First-principles data

formula	space group	functional	result
MgVCoPd5	P4/mmm	r2SCAN	ρ$_{calc}$ 9.60 g/cc; energy relative to competing phases 42 meV/atom; crystal binding energy relative to isolated atoms 4.28 eV/atom; DOS at the Fermi level 0.69 per eV per atom
monoclinic NaMn(SO$_{4}$)$_{2}$	C2/m, no. 12	r2SCAN+U	ρ$_{calc}$ 3.07 g/cc; energy relative to competing phases -16 meV/atom
triclinic MgZn$_{2}$Be$_{2}$Te$_{5}$	P1, no. 1	r2SCAN+rVV10	ρ$_{calc}$ 5.06 g/cc; energy relative to competing phases 25 meV/atom; crystal binding energy relative to isolated atoms 3.13 eV/atom
SrAg5Bi3	P3	r2SCAN	ρ$_{calc}$ 9.03 g/cc; energy relative to competing phases 45 meV/atom; crystal binding energy relative to isolated atoms 2.75 eV/atom; DOS at the Fermi level 0.26 per eV per atom
Sc3MoN5	R-3m	r2SCAN	ρ$_{calc}$ 4.41 g/cc; energy relative to competing phases 111 meV/atom; crystal binding energy relative to isolated atoms 6.12 eV/atom
triclinic TlGeSe$_{3}$	P-1, no. 2	r2SCAN	ρ$_{calc}$ 5.66 g/cc; energy relative to competing phases 49 meV/atom; crystal binding energy relative to isolated atoms 3.04 eV/atom
trigonal CrV$_{2}$CN$_{2}$	P3m1, no. 156	r2SCAN	ρ$_{calc}$ 6.38 g/cc; energy relative to competing phases 125 meV/atom; crystal binding energy relative to isolated atoms 5.82 eV/atom; DOS at the Fermi level 0.22 per eV per atom
tetragonal MnCrTa$_{2}$N$_{2}$	P4mm, no. 99	PBEsol	ρ$_{calc}$ 12.77 g/cc; energy relative to competing phases 53 meV/atom; DOS at the Fermi level 0.39 per eV per atom
monoclinic MnVSe$_{3}$F	C2/m, no. 12	r2SCAN+rVV10	ρ$_{calc}$ 5.30 g/cc; energy relative to competing phases 38 meV/atom; crystal binding energy relative to isolated atoms 4.22 eV/atom; DOS at the Fermi level 0.32 per eV per atom